- BaCa2Au2 [No. 139], Cu_Au defect, substituted fraction x = 1/10: SevenNet-0 (machine-learned potential) substitution energy E_sub 1.55 eV
- Mg3Ga2Si3N8 [No. 81], Ni_Ga defect (site 1 of 2), substituted fraction x = 1/4: r2SCAN substitution energy E_sub 2.90 eV
- Co2FeSi [No. 225], W_Si defect, substituted fraction x = 1/8: HSE06 (remark: doubtful: it includes the strain energy of another functional's geometry) substitution energy E_sub 4.32 eV
- Ga4SeS3 [C2/m], In substituting for Ga (site 4 of 4), 1 in 24: LDA (remark: doubtful: it includes the strain energy of another functional's geometry) substitution energy E_sub 0.30 eV